## Ca2CdTeO6 (P21/c)
DFT (r2SCAN) results
C11: 208 GPa
C12: 98.2 GPa
C13: 91.5 GPa
C22: 237 GPa
C23: 99.5 GPa
C33: 188 GPa

## YB3O6 (Ibam)
DFT (r2SCAN) results
bulk modulus B: 152 GPa

## SrPdAuIn2 (P4/nmm)
DFT (r2SCAN) results
average Bader charge of Sr: 1.46 e
average Bader charge of Pd: -0.81 e
average Bader charge of Au: -1.27 e
average Bader charge of In: 0.31 e

## HgCd2Te2Se (Cmc21)
r²SCAN+rVV10 results
electron density-of-states effective mass: 0.061 m_e
conduction-band effective DOS at 300 K: 3.8e+17 cm⁻³
CB1–CB2 separation: 1.07 eV
hole effective mass mp*: 0.79 m_e
valence band DOS mass: 0.93 m_e
valence band effective density of states Nv at 300 K: 2.3e+19 cm⁻³

## Ca2CuSi (Amm2)
DFT (r2SCAN) results
formation energy from the elements: -0.4 eV per atom

## Y6SnP3S2 (C2/m)
DFT (r2SCAN) results
average Bader charge of Y: 1.80 e
average Bader charge of Sn: -1.77 e
average Bader charge of P: -1.97 e
average Bader charge of S: -1.55 e

## Ca5LaAu6 (Cmmm)
DFT (r2SCAN) results
Ca 3d contribution to N(EF) in states per eV per Ca atom: 0.54
La 5d contribution to N(EF) in states per eV per La atom: 1.31
La 4f contribution to N(EF) in states per eV per La atom: 0.14
Au 5d contribution to N(EF) in states per eV per Au atom: 0.063

## Y2Pd4InSn3 (P-4m2)
DFT (r2SCAN) results
reflectivity at 450 nm: 38 %
reflectivity at 550 nm: 46 %
reflectivity at 633 nm: 59 %
reflectivity at 650 nm: 60 %

## Y3Ga5SiO14 (P3)
DFT (r2SCAN) results
C15: 16.2 GPa

## Ba4RhO6 (R-3c)
DFT (r2SCAN) results
effective mass of electrons: 32.00 m_e

## Ba5Ge2Br2 (Cmce)
r²SCAN+rVV10 shifted to the HSE06 gap results
refractive index in the long-wavelength limit: 3.50
electronic part of the relative permittivity (εel): 12.2
real refractive index (589 nm): 2.81
long-wavelength Δn: 0.456
Δn at 589 nm: 0.217
photon energy at which the direct absorption coefficient reaches 1 μm⁻¹: 0.53 eV

## Zr2Pt3 (Cmcm)
DFT (r2SCAN) results
average Bader charge of Zr: 1.84 e
average Bader charge of Pt: -1.23 e

## Ti2AuGa2 (P4/mbm)
DFT (r2SCAN) results
L*: 77
CIELAB red-green coordinate a*: -2
CIELAB b*: 2
colour coordinate C* (CIELAB): 3

## K2SnS3 (P-1)
r²SCAN+SOC results
spin splitting ΔEVB: 0.00 meV
VB spin-splitting coefficient α: 0.00 eV Å
conduction-band spin splitting: 0.00 meV
conduction-band spin-splitting coefficient α: 0.00 eV Å

## BaCu5AuP2 (P4/mmm)
DFT (r2SCAN) results
imaginary part of the interband dielectric function at 3 eV: 9.6
imaginary part of the interband dielectric function at 5 eV: 5.9

## CuGaBr4 (P-42c)
r²SCAN+rVV10 results
electron density-of-states effective mass: 0.41 m_e
conduction-band effective DOS at 300 K: 6.5e+18 cm⁻³
CB1–CB2 separation: 0.51 eV
hole effective mass mp*: 5.5 m_e
valence band DOS mass: 5.3 m_e
valence band effective density of states Nv at 300 K: 3e+20 cm⁻³

## Rb2PbThSe4 (P2/m)
r²SCAN+rVV10 results
Rb 4p orbital occupancy per atom: 6.0
barycentre of the filled part of the Rb 4p band referenced to the valence band edge Ev: -10.77 eV
Pb 6s orbital occupancy per atom: 2.0
barycentre of the filled part of the Pb 6s band referenced to the valence band edge Ev: -6.67 eV
Pb 6p orbital occupancy per atom: 1.6
Th 6d orbital occupancy per atom: 2.2

## SrYPd4 (F-43m)
DFT (r2SCAN) results
L*: 78
CIELAB red-green coordinate a*: 3
CIELAB b*: 1
colour coordinate C* (CIELAB): 4

## Ca3BCNBr2 (Pnma)
DFT (r2SCAN) results
effective mass of electrons: 0.90 m_e

## Cd4Be3Si3O12S (P-43n)
DFT (r2SCAN) results
shear modulus: 44.4 GPa
E-modulus: 119 GPa
Poisson coefficient: 0.34
calculated density: 4.30 g cm⁻³
bulk modulus under hydrostatic loading: 123 GPa
universal anisotropy factor AU: 0.09

## TaTe2Cl2 (C2/m)
hybrid DFT (HSE06) results
calculated Eg: 0.6 eV

## Fe10OF19 (Amm2)
r²SCAN+U shifted to the HSE06 gap results
refractive index along the a axis at 589 nm: 1.64
refractive index at 589 nm for light polarized along b: 1.60
n (E ∥ c, λ = 589 nm): 1.71

## MgCrRh6 (P4/mmm)
DFT (r2SCAN) results
formation energy from the elements: -0.2 eV per atom

## Sr12Au5N2 (C2/m)
DFT (r2SCAN) results
average QTAIM atomic volume of Sr: 25.3 Å3
average QTAIM atomic volume of Au: 57.8 Å3
average QTAIM atomic volume of N: 24.2 Å3